Simulation summary

Within rev-vdW-DF2, the band of the Si-Si stretch of SiH bonded to two Cl and Si (mixed with the motion of the slab's own bonds; symmetric Si-Cl stretch of Cl bonded to Si; one mode per cell) at the reacting site after the step SiH2Cl2(g) → SiHCl2* + H* (at the two atoms of one dimer (bare Si and bare Si)) on clean, 2×1-reconstructed (001) face of silicon (A_cell = 2.4 nm²) (remark: not checked against measurements; the product may have lower forms) is found to have a per-cell infrared absorption intensity for light polarized normal to the surface of 7.0 km/mol.